Ti8N5 (space group P-4m2), neutral Ti vacancy (site 3 of 4), 26-atom cell
functional: r2SCAN
average outward displacement of the defect's nearest neighbors: 0.051 angstrom
displacement d_max of the most displaced host atom: 0.092 angstrom

monoclinic AlGaN2 (space group Cm), neutral Ga monovacancy (VGa), (11-20)-oriented, in-plane biaxial strain of -1%, supercell size 32 atoms
functional: HSE06@PBE
calculated maximum bandgap in the neighbourhood of the Fermi energy: 2.456 eV
calculated ε(lowest unoccupied) − ε(highest occupied): 0.877 eV
total spin magnetic moment of the cell: 3 Bohr magnetons
highest spin magnetic moment among all atomic sites: 0.228 Bohr magnetons